Calculated properties

- Sn$_2$InPt$_3$Ce$_3$ (No. 38): r²SCAN EFG asymmetry parameter η at the In site 0.15
- Pd$_3$IrGe$_2$ (No. 72), 193Ir Mössbauer spectrum: r²SCAN QS(Ir) 2.57 mm/s, EFG V$_{zz}$ (Ir) 14.8 ×10²¹ V/m², EFG asymmetry parameter η at the Ir site 0.90
- Ba$_2$NH (No. 166), barium-site iron: r2SCAN with HSE06 band edges transition level ε(4+/3+) measured from the VBM 0.94 eV, transition level ε(4+/3+) measured down from the CBM 1.05 eV
- Ag2HgGeTe2S2 (C2): r2SCAN+rVV10 EFG V$_{zz}$ (Ge) -1.76 ×10²¹ V/m², EFG asymmetry parameter η at the Ge site 0.27, unsigned quadrupole coupling constant (QCC) of Ge 8.33 MHz, Ge NQR frequency ν$_{NQR}$ (highest line) 1.38 MHz
- Zn$_2$CdO$_3$ (No. 9): GW (G₀W₀@r2SCAN) theoretical lowest direct bandgap 1.96 eV, bandgap calculated with spin–orbit coupling (SOC) 1.94 eV, theoretical smallest direct gap including spin–orbit coupling (SOC) 1.94 eV
- Cr$_3$InMn$_2$Se$_8$ (No. 166): r2SCAN with spin–orbit coupling magnetic anisotropy constant K 0.0024 MJ/m³, magnetocrystalline anisotropy energy 0.0009 meV per magnetic atom
- GaNi$_5$Fe$_2$ (No. 69): r2SCAN with spin–orbit coupling magnetic anisotropy constant K 0.57 MJ/m³, magnetocrystalline anisotropy energy 0.053 meV per magnetic atom, anisotropy field 1.3 T, hardness parameter κ 0.76, upper bound on (BH)_max 242 kJ/m³
- Sc4Co3Pt (R-3m): r²SCAN EFG V$_{zz}$ (Pt) -2.05 ×10²¹ V/m², EFG asymmetry parameter η at the Pt site 0.00